{"formula": "hydroxylated α-Al₂O₃(0001) (15.3 bridging OH/nm²)", "case": "C atom (bonded to 3 H and Zn; one of 2 alike) of intact adsorbed ZnMe2, surface coverage 0.73 nm⁻²", "xc": "r2SCAN ΔSCF on r2SCAN+rVV10 geometries", "remark": "not checked against measurements", "core-level C 1s binding-energy shift (relative to C bonded to 3 H and Zn in gaseous ZnMe2) [eV]": -1.62, "initial-state part of the C 1s shift (relative to C bonded to 3 H and Zn in gaseous ZnMe2) [eV]": -0.64, "final-state (screening) part of the C 1s shift (relative to C bonded to 3 H and Zn in gaseous ZnMe2) [eV]": -0.98}
{"formula": "bare Co(0001)", "case": "C atom (in CH3; bonded to 3 H, and to 3 Co of the surface) of the adsorbed product of the step SiMe3* → SiMe2* + Me* (earlier: SiMe3(NMe2) dissociates at its bond to NMe2), coverage 1.19 per nm²", "xc": "r2SCAN ΔSCF on r2SCAN+rVV10 geometries", "remark": "not checked against measurements; the product may have lower forms", "shift in carbon 1s binding energy, after adding the work function of the surface without adsorbate, from that of C bonded to 3 H and one Si in N,N-dimethyltrimethylsilylamine vapour [eV]": -0.79, "ΔBE_initial(C 1s) vs. C bonded to 3 H and Si in Me3SiNMe2(g), with Φ of the adsorbate-free surface added [eV]": 2.42, "final-state contribution to the C 1s core-level shift relative to C bonded to 3 H and Si in gas-phase SiMe3(NMe2) (work function of the adsorbate-free surface added) [eV]": -3.21}
{"formula": "Mo(110)-(2×1)-O (θ = 1/2, 3-fold hollow sites)", "case": "C atom (in C3H9Si; bonded to 3 H and Si; one of 3 alike) of reacted SiMe3(OEt) (split into C3H9Si (on O) and C2H5O (on Mo)), surface coverage 0.89 nm⁻²", "xc": "r2SCAN ΔSCF on r2SCAN+rVV10 geometries", "remark": "not checked against measurements; other products may be lower", "core-level C 1s binding-energy shift (relative to C bonded to 3 H and Si in gaseous SiMe3(OEt), after adding the adsorbate-free surface's work function) [eV]": -0.55, "initial-state part of the C 1s shift (relative to C bonded to 3 H and Si in gaseous SiMe3(OEt), after adding the adsorbate-free surface's work function) [eV]": 1.25, "final-state (screening) part of the C 1s shift (relative to C bonded to 3 H and Si in gaseous SiMe3(OEt), after adding the adsorbate-free surface's work function) [eV]": -1.80}
{"formula": "a-SiO₂ (4.1 OH/nm²)", "case": "C atom (bonded to 3 H and N; one of 6 alike) of intact adsorbed Al(NMe2)3, surface coverage 0.69 nm⁻²", "xc": "PBEsol ΔSCF on r2SCAN+rVV10 geometries", "remark": "not checked against measurements; one small patch, and a learned potential made the glass; the surface is metastable, as it has a lower form; at best metastable, as a reacted form is lower", "C 1s core-level shift (CLS) with respect to carbon bonded to 3 H and one N in the free tris(dimethylamido)aluminium molecule [eV]": -0.12}
{"formula": "SiO₂/4H-SiC stack with (0001) and (000-1) interfaces (model 3)", "case": "C atom (bonded to 3 Si at 1.88 Å; 0.0 Å from the defect's centre; 0.4 Å into the amorphous SiO2 from the interface at the Si face (0001) of 4H-SiC) at a C dangling bond (backed by three Si, a C adatom on the hollow site) (charge -1; 0.4 Å into the amorphous SiO2 from the interface at the Si face (0001) of 4H-SiC) in a stack", "xc": "HSE06 ΔSCF", "remark": "atoms' shifts narrowly missed their lab check; one small model of the interface", "C 1s chemical shift relative to the same atom in the absence of the defect [eV]": -2.01}
{"formula": "surface-hydroxylated m-HfO₂(-111) (2.3 OH_t and 2.3 OH_br per nm²)", "case": "C atom (bonded to H and 2 C; one of 4 alike) of intact adsorbed benzotriazole, surface coverage 0.76 nm⁻²", "xc": "r2SCAN ΔSCF on r2SCAN+rVV10 geometries", "remark": "not checked against measurements", "core-level C 1s binding-energy shift (relative to C bonded to H and 2 C in gaseous benzotriazole, 1.38 and 1.40 Å from its heavy neighbours) [eV]": -0.19, "initial-state part of the C 1s shift (relative to C bonded to H and 2 C in gaseous benzotriazole, 1.38 and 1.40 Å from its heavy neighbours) [eV]": 0.70, "final-state (screening) part of the C 1s shift (relative to C bonded to H and 2 C in gaseous benzotriazole, 1.38 and 1.40 Å from its heavy neighbours) [eV]": -0.89}
{"formula": "silicon (100) surface in the 2×1 reconstruction with one hydrogen atom bonded to each dimer atom", "case": "C atom (in C3H7O; bonded to 3 H and C; one of 2 alike) of reacted acetone (turned into C3H7O (with H from the slab, on Si)), surface coverage 0.85 nm⁻²", "xc": "PBEsol ΔSCF on r2SCAN+rVV10 geometries", "remark": "not checked against measurements; other products may be lower", "core-level C 1s binding-energy shift (relative to C bonded to 3 H and C in gaseous acetone) [eV]": -1.68}
{"formula": "clean Ru(0001)", "case": "C atom (in C5H5; bonded to H and 2 C, and to Ru of the surface; one of 4 alike) of the adsorbed product of the step RuCp2 → Ru(C5H5)* + C5H5*, surface coverage 0.99 nm⁻²", "xc": "RPBE ΔSCF on r2SCAN+rVV10 geometries", "remark": "not checked against measurements; the product may have lower forms", "C 1s core-level shift (CLS) referenced to C with one H, 2 C and one Ru as neighbors in the free ruthenocene molecule, with the adsorbate-free substrate's work function added [eV]": -1.12}
{"formula": "a-InGaZnO₄ (6.9 OH/nm²)", "case": "C atom (in C3H9Si; bonded to 3 H and Si; one of 3 alike) of the adsorbed product of the step O-H* + SiMe3(NMe2) → O-SiMe3* + HNMe2, surface coverage 0.86 nm⁻²", "xc": "HSE06 ΔSCF on r2SCAN+rVV10 geometries", "remark": "not checked against measurements; one small patch, and a learned potential made the glass; the surface is metastable, as it has a lower form; the product may have lower forms", "XPS chemical shift of C 1s with respect to C bonded to 3 H and one Si in gaseous (dimethylamino)trimethylsilane [eV]": -0.86}
{"formula": "Ir(111)-(2×2) with 0.25 ML of O in fcc sites", "case": "C atom (bonded to 3 H and Si; C-Si 1.86 Å; one of 5 alike) of intact adsorbed SiMe3(NHSiMe3), surface coverage 0.98 nm⁻²", "xc": "PBEsol ΔSCF on r2SCAN+rVV10 geometries", "remark": "not checked against measurements", "core-level C 1s binding-energy shift (relative to C bonded to 3 H and Si in gaseous SiMe3(NHSiMe3), after adding the adsorbate-free surface's work function) [eV]": -0.44}
{"formula": "β-Si₃N₄(0001) surface with 6.0 NH₂ and 6.0 NH groups per nm²", "case": "C atom (in C2H5Zn; bonded to 3 H and C) of the adsorbed product of the step N-H* + ZnEt2 → N-ZnEt* + C2H6, surface coverage 0.67 nm⁻²", "xc": "r2SCAN ΔSCF on r2SCAN+rVV10 geometries", "remark": "not checked against measurements; the product may have lower forms", "core-level C 1s binding-energy shift (relative to C bonded to 3 H and C in gaseous ZnEt2) [eV]": -1.62, "initial-state part of the C 1s shift (relative to C bonded to 3 H and C in gaseous ZnEt2) [eV]": -0.59, "final-state (screening) part of the C 1s shift (relative to C bonded to 3 H and C in gaseous ZnEt2) [eV]": -1.03}
{"formula": "clean (100) surface of TiN", "case": "C atom (bonded to O and Ru, and to Ti of the surface) of intact adsorbed tricarbonyl(1,3-cyclohexadiene)ruthenium, surface coverage 0.86 nm⁻²", "xc": "PBEsol ΔSCF on r2SCAN+rVV10 geometries", "remark": "not checked against measurements", "core-level C 1s binding-energy shift (relative to C bonded to O and Ru in gaseous Ru(chd)(CO)3, after adding the adsorbate-free surface's work function) [eV]": -5.09}
{"formula": "clean (110) surface of RuAl", "case": "C atom (in CO; bonded to O, and to 2 Ru of the surface) of reacted tricarbonyl(2,3-dimethylbutadiene)ruthenium (split into C8H10O2Ru (on Al and Ru) and CO (on Ru)), surface coverage 1.00 nm⁻²", "xc": "r2SCAN ΔSCF on r2SCAN+rVV10 geometries", "remark": "not checked against measurements; other products may be lower", "C 1s CLS with the bare-surface work function added, vs. gaseous Ru(dmbd)(CO)₃ (C site bonded to O and Ru) [eV]": -2.84, "initial-state part of the C 1s shift (relative to C bonded to O and Ru in gaseous Ru(dmbd)(CO)3, after adding the adsorbate-free surface's work function) [eV]": 0.05, "final-state (screening) part of the C 1s shift (relative to C bonded to O and Ru in gaseous Ru(dmbd)(CO)3, after adding the adsorbate-free surface's work function) [eV]": -2.89}
{"formula": "cubic diamond (C)", "case": "substitutional tin paired with interstitial hydrogen, charge +1, atom: C with 1 H at 1.03 Å, 3 C at 1.55 Å and 1 Sn at 1.95 Å, 1.0 Å from the defect", "xc": "HSE06 ΔSCF on r2SCAN geometries", "remark": "such values missed their lab check; it made C-H's shift too negative", "C 1s XPS chemical shift relative to the defect-free host [eV]": 0.57}
{"formula": "(10-10) surface of AlN with one NH₂ group bound to each outermost aluminum atom and one hydrogen atom to each outermost nitrogen atom", "case": "C atom (in C2H6Al; bonded to 3 H and Al; one of 2 alike) of the adsorbed product of the step N-H* + AlMe3 → N-AlMe2* + CH4, surface coverage 1.08 nm⁻²", "xc": "HSE06 ΔSCF on r2SCAN+rVV10 geometries", "remark": "not checked against measurements; the product may have lower forms", "C 1s photoelectron binding-energy shift ΔE_b, taking C bonded to 3 H and Al in gaseous (CH3)3Al as zero [eV]": -1.70}
{"formula": "CoSi₂(111) (bare, Si-Co-Si termination)", "case": "C atom (in C2CoNO3; bonded to O and Co; one of 2 alike) of reacted Co(CO)3(NO) (split into C2CoNO3 (on Co and Si) and CO (on Co)), surface coverage 0.91 nm⁻²", "xc": "r2SCAN ΔSCF on r2SCAN+rVV10 geometries", "remark": "not checked against measurements; other products may be lower", "C 1s BE shift (adsorbate-free surface WF added, ref. C bound to O and Co in Co(CO)₃(NO) gas) [eV]": -2.19, "initial-state part of the C 1s shift (relative to C bonded to O and Co in gaseous Co(CO)3(NO), after adding the adsorbate-free surface's work function) [eV]": 0.41, "final-state (screening) part of the C 1s shift (relative to C bonded to O and Co in gaseous Co(CO)3(NO), after adding the adsorbate-free surface's work function) [eV]": -2.60}
{"formula": "4H-SiC", "sg": "P6₃mc", "case": "silicon-site magnesium paired with interstitial hydrogen, 4H polytype, charge -1, on the Si site with 4 C at 1.88 to 1.89 Å, atom: C with 3 Si at 1.80 to 1.83 Å and 1 Mg at 2.00 Å, 2.0 Å from the defect", "xc": "HSE06 ΔSCF on r2SCAN geometries", "remark": "such values missed their lab check", "ΔE_B(C 1s) relative to the same site in the perfect lattice [eV]": -1.61, "C 1s core-level shift with respect to the site-averaged pristine bulk value [eV]": -1.63}
{"formula": "distorted form of the adsorbate-free c-TaN(100) surface", "case": "C atom (bonded to H, 2 C and Hf; one of 5 alike) of intact adsorbed HfCp(NMe2)3, surface coverage 0.65 nm⁻²", "xc": "r2SCAN ΔSCF on r2SCAN+rVV10 geometries", "remark": "not checked against measurements; the thin slab distorts; the surface is metastable, as it has a lower form; the slab is probably too thin, so it may be 0.4 eV off; a bond of the surface opens; the hole is probably overscreened in this small cell; a charge-transfer final state, so the main line may lie higher", "core-level C 1s binding-energy shift (relative to C bonded to H, 2 C and Hf in gaseous HfCp(NMe2)3, after adding the adsorbate-free surface's work function) [eV]": -1.39, "final-state (screening) part of the C 1s shift (relative to C bonded to H, 2 C and Hf in gaseous HfCp(NMe2)3, after adding the adsorbate-free surface's work function) [eV]": -1.71}
{"formula": "clean Rh(111)", "case": "C atom (bonded to O and Co, and to Rh of the surface; one of 2 alike) of intact adsorbed dicobalt hexacarbonyl tert-butylacetylene, surface coverage 1.01 nm⁻²", "xc": "r2SCAN ΔSCF on r2SCAN+rVV10 geometries", "remark": "not checked against measurements; at best metastable, as a reacted form is lower", "core-level C 1s binding-energy shift (relative to C bonded to O and Co in gaseous CCTBA, after adding the adsorbate-free surface's work function) [eV]": -2.49, "initial-state part of the C 1s shift (relative to C bonded to O and Co in gaseous CCTBA, after adding the adsorbate-free surface's work function) [eV]": 0.48, "final-state (screening) part of the C 1s shift (relative to C bonded to O and Co in gaseous CCTBA, after adding the adsorbate-free surface's work function) [eV]": -2.97}